Computed values

crystal & case & method & remark & E$_{B}$(Co 2p3/2) (E$_{F}$ = 0, calibrated to one experimental line) [eV] \\
\hline
pristine Co(0001) & surface Co atom (bonded to 9 Co, and to 2 C of the adsorbate; 0.1 Å above the adsorbate-free surface's top heavy atom; one of 2 alike) beside reacted MgCp2 (split into C5H5Mg (on Co) and C5H5 (on Co)), coverage 1.19 × 10¹⁴ cm⁻² & r2SCAN ΔSCF on r2SCAN+rVV10 geometries & its lab check passed, but had no case like this; its calibration, in a metal, may not carry over; other products may be lower; about the mean of a spin-split line & 778.28 \\